Computed values

formula; symmetry; theory; remark; energy of formation [eV/atom]
Zr4HF3; I-42m; DFT-PBEsol; -; -1.62
BaGa3Al; I4mm; MACE-MPA-0 (machine-learned potential); -; -0.40
AlTaSe2S2; P-1; SevenNet-0 (machine-learned potential); doubtful: it includes the strain energy of another functional's geometry; -0.88
NbW2Ge2Si4; I4mm; DFT-HSE06; doubtful: it includes the strain energy of another functional's geometry; -0.30
Ge4Te3SSe4; P1; r²SCAN+D3(BJ); doubtful: it includes the strain energy of another functional's geometry; -0.19
SbVO4; Pbcn; DFT-HSE06; -; -1.92
Ta6W2SeSTe14; Pm; r²SCAN+rVV10; -; -0.35
Ti4FeZn; P4/mmm; MS0; doubtful: it includes the strain energy of another functional's geometry; -0.25